Computed values

An O atom (neighbours Ga at 2.02 Å (which has 5 O), In at 2.06 Å (5 O), In at 2.12 Å (5 O), Zn at 2.40 Å (5 O); 2.55 Å from the defect) at an O vacancy holding two H (charge 0; as two H on metals; the missing O was bonded to 1 In, 1 Ga and 1 Zn; nearest metals Ga at 1.8 Å, Zn at 2.2 Å, In at 2.3 Å, Zn at 2.8 Å and Ga at 3.6 Å) in amorphous InGaZnO4 was studied in HSE06 ΔSCF on r2SCAN geometries (remark: not checked against measurements; a learned potential made the glass; includes a lasting rearrangement of the glass), where its EB(O 1s) − ⟨EB(O 1s, defect-free film)⟩ equals -0.55 eV.